Crystal  Space group  Case  Method  Remark  Result
monoclinic HfO2  #14  hydrogen interstitial next to a titanium atom occupying a hafnium lattice site, charge 0, spin 1/2, about C1 symmetry, nucleus: Ti with 7 O at 2.08 to 2.20 Å and 1 H at 2.20 Å, part of the defect and with the most spin  DD-PBE0 on HSE06 geometries  -  net spin on the atom (in its Voronoi cell) 0.895 electrons
4H-SiC  -  hydrogen interstitial next to a phosphorus atom occupying a carbon lattice site, 4H polytype, charge +1, spin 1/2, on the hexagonal site of C, about Cs symmetry, nucleus: Si with 3 C at 1.85 Å and 1 P at 2.15 Å, 2.48 Å from the atom with the most spin, mean of 2 alike  HSE06  this charge is never the stable one  net spin on the atom (in its Voronoi cell) 0.015 electrons; net s spin on the atom (in its PAW sphere) 0.003 electrons; net p spin on the atom (in its PAW sphere) 0.007 electrons
diamond cubic Si  Fd-3m  interstitial Os, charge +1, spin 1/2, about D2d symmetry, nucleus: Si with 4 Si at 2.35 Å, 5.95 Å from the atom with the most spin, mean of 4 alike  DD-PBE0 on HSE06 geometries  sensitive to the k-mesh  net spin on the atom (in its Voronoi cell) 0.008 electrons
α-quartz SiO2  #154  iron interstitial, charge +1, spin 3/2, about C2 symmetry, nucleus: Si with 4 O at 1.60 to 1.65 Å, 3.25 Å from the atom with the most spin, mean of 2 alike  HSE06  -  net spin on the atom (in its Voronoi cell) 0.001 electrons
beta-Si3N4  -  chromium atom occupying a silicon lattice site, charge -2, spin 2, about Cs symmetry, nucleus: Si with 4 N at 1.64 to 1.76 Å, 3.08 Å from the atom with the most spin, mean of 2 alike  DD-PBE0 on HSE06 geometries  -  net spin on the atom (in its Voronoi cell) 0.019 electrons
InGaZnO4  P2/m  interstitial F next to interstitial F, Ga and Zn ordered in rows, charge -1, spin 1/2, about Cs symmetry, nucleus: Zn with 6 O at 2.00 to 2.29 Å, 2.24 Å from the atom with the most spin  DD-PBE0 on HSE06 geometries  this charge is never the stable one  net spin on the atom (in its Voronoi cell) 0.006 electrons
hafnium zirconium oxide HfZrO4  #7  lanthanum atom occupying a hafnium lattice site, polar orthorhombic phase, Hf and Zr in alternate (001) planes, charge +1, spin 1, about C1 symmetry, nucleus: Hf with 7 O at 2.02 to 2.25 Å, 7.2 Å from the atom with the most spin  r2SCAN on HSE06 geometries  a lower, rearranged state exists; the defect's images may have set the spin's place  net spin on the atom (in its Voronoi cell) -0.011 electrons
hexagonal La2O3  -  lanthanum vacancy defect, charge 0, spin 1/2, about C1 symmetry, nucleus: La with 8 O at 2.32 to 2.91 Å, 2.84 Å from the atom with the most spin  DD-PBE0 on HSE06 geometries  a lower, rearranged state exists; the state is in doubt  net spin on the atom (in its Voronoi cell) -0.001 electrons